Calculated properties

We ran r2SCAN on AuSrGe (P6_3/mmc) and found that its ρλ along the worst axis is 42.6 ×10⁻¹⁶ Ω m² and its degree of spin polarization of the current is -7 %.
When CaSb3 (C2/m) is calculated with r²SCAN+rVV10, the ρλ along the worst axis is 132 ×10⁻¹⁶ Ω m².
We ran r2SCAN on Pt2Ca5Sb (I4/mcm) and found that its ρλ along the worst axis is 47.0 ×10⁻¹⁶ Ω m².
When CuScGe (Pnma) is calculated with r2SCAN, the ρλ along the worst axis is 102 ×10⁻¹⁶ Ω m².
We ran r2SCAN on AlAgLa6 (I4/mmm) and found that its ρλ along the worst axis is 24.7 ×10⁻¹⁶ Ω m².
We ran r²SCAN+rVV10 on Sc4BiTe3 (I4/mmm) and found that its ρλ along the worst axis is 22.3 ×10⁻¹⁶ Ω m².
We ran r2SCAN on MoTiP2 (P-3m1) and found that its ρλ along the worst axis is 21.0 ×10⁻¹⁶ Ω m².
We ran r2SCAN on Ni2GdSiH (Cmcm) and found that its ρλ along the worst axis is 33.3 ×10⁻¹⁶ Ω m².
When AuCuPd2 (P4/mmm) is calculated with r2SCAN, the ρλ along the worst axis is 13.1 ×10⁻¹⁶ Ω m².
We ran r2SCAN on Sn6Ir4Y (I-42m) and found that its ρλ along the worst axis is 55.0 ×10⁻¹⁶ Ω m².
When Pd4Eu3P4 (Pmmm) is calculated with r2SCAN, the ρλ along the worst axis is 26.5 ×10⁻¹⁶ Ω m² and the degree of spin polarization of the current is -25 %.
When LaCeRu2Sn2 (Cm) is calculated with r2SCAN, the ρλ along the worst axis is 68.8 ×10⁻¹⁶ Ω m².
When Y3RuAg2 (P4/mmm) is calculated with r2SCAN, the ρλ along the worst axis is 14.5 ×10⁻¹⁶ Ω m².
We ran r2SCAN on NiRh4Ir (Cmc21) and found that its ρλ along the worst axis is 10.5 ×10⁻¹⁶ Ω m² and its degree of spin polarization of the current is -7 %.
We ran r2SCAN on Fe5Ba2Ge4 (P-1) and found that its ρλ along the worst axis is 145 ×10⁻¹⁶ Ω m².
We ran r2SCAN on Ti4CAs2N (P-3m1) and found that its ρλ along the worst axis is 16.7 ×10⁻¹⁶ Ω m².
When Pd5Ba2Si4 (Cmce) is calculated with r2SCAN, the ρλ along the worst axis is 38.6 ×10⁻¹⁶ Ω m².
When InY6Se3S2 (C2/m) is calculated with r2SCAN, the ρλ along the worst axis is 36.8 ×10⁻¹⁶ Ω m².
When Mg3TaPd12 (P4/mmm) is calculated with r2SCAN, the ρλ along the worst axis is 18.0 ×10⁻¹⁶ Ω m².
When TaRuSr2O6 (C2/m) is calculated with r2SCAN, the ρλ along the worst axis is 47.2 ×10⁻¹⁶ Ω m² and the degree of spin polarization of the current is -100 %.
We ran r2SCAN on ordered LaGe1.5Si0.5 (Imm2) and found that its ρλ along the worst axis is 19.0 ×10⁻¹⁶ Ω m².
When Rh5CuIn4 (P4/mmm) is calculated with r2SCAN, the ρλ along the worst axis is 32.3 ×10⁻¹⁶ Ω m².
We ran r2SCAN on Hf3Ni8Cu (R3m) and found that its ρλ along the worst axis is 23.9 ×10⁻¹⁶ Ω m².
We ran r2SCAN on Sn3InZr12 (P4/mmm) and found that its ρλ along the worst axis is 19.4 ×10⁻¹⁶ Ω m².